DFT results

magnesium zinc selenide (MgZnSe₂) in P4̄m2, vanadium at the magnesium position, chemically ordered alloy | HSE06 (remark: this method missed its lab check on levels) | zero-phonon line for hole capture in charge state 0: 1.60 eV | E_rel (h⁺ capture at q = 0): 0.45 eV | average phonon energy for hole capture in charge state 0: 24 meV | lower bound on the Huang–Rhys factor S for hole capture in charge state 0: 18.5 | crossing-point barrier for nonradiative multiphonon hole capture by the center in charge state 0: 0.73 eV | Eem (radiative h⁺ capture, initial charge 0): 1.15 eV
an N vacancy near the interface of Si3N4 on GaN(1-100), 1.3 Å into the amorphous Si3N4 from interface 2, at a site bonded to 3 Si, Fermi level at the VBM of GaN, against N2 molecules | HSE06 (remark: one site in one model; not converged with the cell's size; not checked against measurements) | formation energy of the defect with charge q = +1: -0.72 eV | formation energy of the defect with charge q = -1: 6.80 eV
charge-compensated Ca-doped tetragonal Hf₀.₅Zr₀.₅O₂ (P42/nmc) with Ca on 6.25% of cation sites and vacancies on 3.12% of O sites, on a (111) polar-phase template at 0% epitaxial strain, in its own energetically favored orientation, one Hf₁₅Zr₁₅Ca₂O₆₂ quasirandom configuration | r2SCAN (remark: the same calculation in r2SCAN+rVV10 missed its lab check; the tetragonal cell is distorted, and is tetragonal only on average) | energy above the polar Pca2_1 film: -11.8 meV per formula unit
gallium aluminum phosphide (Ga₃AlP₄) in P4̄3m, chromium interstitial, chemically ordered alloy | r2SCAN | nearest-neighbor Cr-P distance (charge state +2): 2.38 Å
amorphous mixed oxide of indium, gallium and zinc in the atomic proportions 1:4:1, O atom (bonded to 3 Ga; 2.66 Å from the defect) at an O vacancy (charge 0; the missing O was bonded to 3 Ga; nearest metals Ga at 1.4 Å, Ga at 1.7 Å, Ga at 2.0 Å, Ga at 3.3 Å and Ga at 3.7 Å) | r2SCAN (remark: such values missed their lab check; a learned potential made the glass; includes a lasting rearrangement of the glass) | electric quadrupole coupling constant C_Q of the O-17 nucleus: 6.31 MHz | ηQ: 0.58
reaction SiH3CH3* → CH3* + SiH3* on Ni-terminated δ-Ni2Si(100) (axes b < a < c) precovered with 7.6 CH3 per nm², surface cell area 1.05 nm² | harmonic transition-state theory on RPBE//rev-vdW-DF2 (remark: the layer rearranges into a higher form than its reference, and a lower one may exist; the search may have missed a lower arrangement of the layer; only an estimate, as no saddle converged) | log10 of the backward rate constant in site⁻¹ s⁻¹ at 300 °C and unit coverages: 6.2 | decadic logarithm of the reactive sticking coefficient at 300 °C in the absence of blocking by the layer: -36.5
aqueous Sn–N bond cleavage by H2O in SnF₃-NHSn(OH)₃ (oxidized Sn nitride surface cluster), hydrolysis pathway, in pure water, 3 extra water molecules treated explicitly | LC-ωPBE-D3(BJ)/SMD//B3LYP-D4 (remark: this method missed its lab check; the metal has fewer neighbors than in many solids, so may react far more easily than its film; the metal may hold too few waters; ωB97M-V's barriers on metals are below measured ones; forms with a further bridge, which can be much lower, were left out) | maximum Gibbs energy rise from the reactants or any minimum to a later transition state at 25 °C: 91.5 kJ mol⁻¹ | common logarithm of the transition-state theory (TST) rate per bond per second in pure water at 25 °C: -3.2
Si replacing Hf near the interface of an amorphous HfO₂ layer on amorphous InGaZn₄O₇, distance to interface 1 = 1.2 Å, in a-HfO₂, O coordination number 5 | TASK (remark: one site in one model; shallow levels aren't counted; includes a wider rearrangement of the stack) | equilibrium charge state over the entire bandgap of amorphous InGaZn₄O₇: 0.00 e
amorphous gallium-zinc oxide (1:5 Ga:Zn), Zn atom (neighbours O at 1.96, 2.00, 2.12 and 2.20 Å; H at 1.88 Å; nearest metal Zn at 2.74 Å; 1.88 Å from the defect) at an O vacancy holding one H (charge 0; as H on metal; the missing O was bonded to 4 Zn; nearest metals Zn at 1.9 Å, Zn at 1.9 Å, Zn at 2.2 Å, Zn at 2.7 Å and Zn at 2.9 Å) | r2SCAN (remark: not checked against measurements; a learned potential made the glass; it may ionize in a larger cell; the isotropic part lacks core polarization; this form is never the stable one in HSE06) | ⁶⁷Zn isotropic hyperfine parameter A_iso: 18.0 MHz | smallest-magnitude ⁶⁷Zn A-tensor principal component: 16.5 MHz | intermediate-magnitude principal value of the ⁶⁷Zn hyperfine tensor: 17.2 MHz | largest-magnitude ⁶⁷Zn A-tensor principal component: 20.3 MHz
4H-SiC in P63mc, W on C's site, 4H polytype, hexagonal (h) C site, charge +2, W relaxed off the site, like an interstitial beside a vacancy, no free-carrier scattering, 1e20 defects/cm³, averaged over directions | r2SCAN + T-matrix and Boltzmann transport (remark: this method missed its lab check on dopants that give free carriers) | lattice thermal conductivity at room temperature with defect scattering from the mass difference only: 134 W/m-K
Sc-substituted ZnO in the zinc blende structure, 12.5% of cation sites, charge-balanced by empty cation sites (6.25% of cation sites), fully relaxed, single Zn₃₉Sc₆O₄₈ SQS | r2SCAN+rVV10 | cell volume normalised by the number of cation sites: 23.28 Å^3
GaN(0001) with three Cl for every four top Ga atoms, one impact of a neutral 25 eV Ar atom, 0° incidence, targeted 0.1 Å from the highest atom, which is Cl, passing 0.13 Å from Cl 2.1 Å over the top and 0.40 Å from Ga level with the top, 0 K slab, when the force on the projectile peaks | RPBE on r2SCAN geometries (remark: not checked against measurements; one trajectory, not a mean) | potential energy with respect to the substrate at rest and the projectile at infinite separation: 13.51 eV
Ru(cod)(CO)3 adsorbed on Ru(0001) precovered with 1.3 cod per nm², 1.59 nm² cell, cod: 1,5-cyclooctadiene | r2SCAN+rVV10//rev-vdW-DF2 (remark: the same calculation in rev-vdW-DF2 missed its lab check on clean surfaces; an adsorbed state may be short-lived) | adsorption energy E_ads (negative = bound): -4.76 eV
hydrolytic cleavage of the silicon–oxygen bond of the SiGe model compound Si(GeH₃)₃-OH facilitated by aqueous H₃PO₄, 3 additional explicit water molecules, 1 M etchant, direct pathway without an adduct, not the lowest path found | r2SCAN-D4/SMD//B3LYP-D4 (remark: this method missed its lab check) | maximum Gibbs energy rise from the reactants or any minimum to a later transition state at 25 °C: 85.0 kJ mol⁻¹
amorphous indium-gallium oxide (1:5 In:Ga), O atom (neighbours Ga at 1.92 Å (which has 5 O), Ga at 1.94 Å (5 O), In at 2.11 Å (5 O), Ga at 2.18 Å (5 O); 2.43 Å from the defect) at an O vacancy holding two H (charge 0; as two H on metals; the missing O was bonded to 1 In and 2 Ga; nearest metals Ga at 2.0 Å, In at 2.0 Å, Ga at 2.4 Å, Ga at 3.0 Å and Ga at 3.2 Å) | HSE06 ΔSCF on r2SCAN geometries (remark: not checked against measurements; a learned potential made the glass) | O 1s XPS binding energy shift vs. the mean over O atoms in the defect-free film: -0.37 eV
self-supporting (100)-cut sheet of orthorhombic HfO₂ (polar space group Pmn2_1, No. 31) made up of 8 layers of cations, indexing cell 3.4 Å × 5.1 Å × 3.8 Å, H₂O uptake of 3 per 39 Å² per side | r2SCAN on r2SCAN+rVV10 geometries (remark: not checked against measurements) | relative energy (references: bulk monoclinic P21/c and free H₂O, 0 K): 88.0 meV per cation | bulk energy of the parent phase with respect to monoclinic P21/c bulk: 125.0 meV per cation
fluorinated anatase TiO₂(101) (10.3 F nm⁻²), reaction Ti(Me2amd)3* + F* → Ti vacancy + TiF(Me2amd)3(g) (Me2amd = N,N'-dimethylacetamidinate) at a top Ti atom (originally bonded to 4 O and 2 F), 1.16 nm² surface cell | r2SCAN+rVV10 (remark: not checked against measurements; a state may be metastable; crowded by its periodic images) | etch product desorption energy: 3.16 eV
SiO₂ (amorphous, free surface OH: 1.4 nm⁻²), etch step (*O)3Si(OH) + HCl(g) → (*O)2SiCl(OH) + *OH (HCl breaking the Si-O back bond), Si center with Si-O distances of 1.62, 1.63, 1.65 and 1.66 Å before reaction, 1.66 Å bond cleaved, 1.45 nm² simulation cell | rev-vdW-DF2//r2SCAN+rVV10 (remark: not checked against measurements; one patch of a glass that a learned potential made; one site of one small amorphous model; the surface is metastable, as it has a lower form) | ΔE_ads prior to reaction (< 0 when bound): -0.37 eV | ΔE (separated reactants → product): -1.17 eV
CH₃CCHC(CH₃)O* → CH₃CCHCCH₃* + O* on the Al-terminated NiAl(100) surface | RPBE//rev-vdW-DF2 (remark: not checked against measurements) | reaction energy with each species adsorbed separately: -1.23 eV
one Ru adatom at the triangular-microfaceted B step of the Os(0001) surface | transition-state theory on r2SCAN+rVV10 (remark: this method missed its lab check on barriers; functionals disagree on its spin) | step-edge diffusion hop rate per path along the lower side of the step at 25 °C: 2.2 s⁻¹ | step-edge diffusion hop rate per path along the lower side of the step at 100 °C: 520 s⁻¹ | step-edge diffusion hop rate per path along the lower side of the step at 250 °C: 270000 s⁻¹ | step-edge diffusion hop rate per path along the lower side of the step at 400 °C: 8.6e+06 s⁻¹
a-Nb₂O₅, reaction Nb-O + NH3 → Nb-NH2 + H-O of one molecule with one Nb-O bond, single reaction site picked for a low TS: breaking bond 3.39 Å, first shell of attacked Nb 5 O, first shell of leaving O 2 Nb, angles to the bond at leaving atom 113° and 134° | r2SCAN+rVV10 (remark: not checked against measurements; a learned potential made the glass; other bonds change too; the search is unsure in glasses with a metal; counted from a lower form of the glass) | insertion energy of the intact molecule from the gas phase to a site beside the bond in the empty glass: -1.11 eV
amorphous In-Ga oxide (In:Ga = 1:1), O atom (bonded to 3 In and 1 Ga at 2.09 to 2.26 Å), defect-free, quenched sample 6 | r2SCAN (remark: such values missed their lab check; a learned potential made the glass; the sign means little, as η is near 1) | electric quadrupole coupling constant C_Q of the O-17 nucleus: -2.09 MHz | ηQ: 0.98
Al(CH₃)₃(ads) → Al(CH₃)₂(ads) + CH₃(ads) on Mo(110) at an acac precoverage of 2.3 nm⁻², 1.75 nm² cell, acac: acetylacetonate | optB88-vdW//rev-vdW-DF2 (remark: the same calculation in rev-vdW-DF2 missed its lab check on clean surfaces' barriers; the layer has a lower arrangement that the search missed) | energy barrier for the surface reaction from the adsorbed initial state: 0.11 eV | transition-state level on the energy profile, with the gas-phase reactant as zero: -0.81 eV
W in Im3̄m, periodically ordered alloy containing 1 Se_W per 16 W lattice sites, neutral W₁₅Se supercell, space group Pm-3m, uniaxial tension along [100], transverse stresses relaxed | r2SCAN | transverse strain along [010] at 1% tensile strain: -0.3 % | transverse strain along [010] at 2.5% tensile strain: -0.7 % | transverse strain along [010] at 5% tensile strain: -1.5 % | transverse strain along [010] at 7.5% tensile strain: -2.2 % | transverse strain along [010] at 10% tensile strain: -3.0 % | transverse strain along [010] at 12.5% tensile strain: -3.8 %